Compound  Case  Method  Remark  Segregation energy per solute, mean, from its most favourable site in bulk Ru (negative if bound) [eV]
O-decorated hcp Ru (10 $\bar{6}$ $\bar{4}$ 1)/(8 $\bar{6}$ $\bar{2}$ $\bar{9}$) 70° asymmetric GB  lowest configuration found in the search, areal density 1.99 solute atoms/nm²  RPBE  not checked against measurements; the solute changed the boundary's structure  -2.57